Simulation summary

formula, symmetry, system, functional, remark, mean bond-length relaxation (d_relaxed − d_ideal)/d_ideal from the ideal cut [%], largest center-to-center distance between atoms across the nanowire [angstrom]
TiSi, Pnma, "freestanding [001]-oriented nanowire, 0.55 nm in diameter,, modeled as a periodic Ti4Si4 cell of 8 atoms", r²SCAN, "magnetic here, unlike the bulk, perhaps spuriously", 0.0, 3.9
Nb, Im-3m, "freestanding [110]-oriented nanowire, 0.45 nm in diameter,, 4-atom repeat unit", r²SCAN, "magnetic here, unlike the bulk, perhaps spuriously", -8.1, 2.4